Ge-O bond cleavage in GeH3-OH by HF in aqueous solution, extra explicit waters: 3, etchant: 1 M, mechanism: associative by ωB97M-V/SMD//B3LYP-D4 (remark: this method missed its lab check; no saddle was found, so a constrained structure stands in for it) → electronic energy ΔE of the third TS (rupture of the Ge–O bond) measured from the isolated reactants -27.4 kJ/mol
aqueous scission of the silicon–oxygen bond in SiF3-OSiH3 (a molecular model for SiO2) by H3PO4 in the presence of H3O⁺, associative mechanism, 3 additional explicit waters, preformed etchant complex at 1 mol/L by ωB97M-V/SMD//B3LYP-D4 (remark: this method missed its lab check; no saddle was found, so a constrained structure stands in for it) → electronic energy ΔE of the third TS (rupture of the Si–O bond) measured from the isolated reactants 0.3 kJ/mol
aqueous cleavage of the Hf-O bond of Hf(OH)3-OY(OH)2(H2O) (a cluster model of doped or mixed HfO2) by HF2⁻, 3 additional explicit water molecules, 1 M etchant, pathway in which the metal first binds the incoming group by ωB97M-V/SMD//B3LYP-D4 (remark: this method missed its lab check; no saddle was found, so a constrained structure stands in for it; includes the metal's uptake of water; the metal may hold too few waters; forms with a further bridge, which can be much lower, were left out) → electronic energy ΔE of the third TS (rupture of the Hf–O bond) measured from the isolated reactants -180.1 kJ/mol
aqueous cleavage of the Si-O bond of Si(OPO(OH)2)(OSiH3)2-OSiH3 (a cluster model of SiO2) by H3PO4, extra explicit waters: 3, etchant: 1 M, mechanism: associative by ωB97M-V/SMD//B3LYP-D4 (remark: this method missed its lab check) → electronic energy ΔE of the third TS (rupture of the Si–O bond) measured from the isolated reactants -41.1 kJ/mol, E_el(product complex) − E_el(separated reactants) -64.2 kJ/mol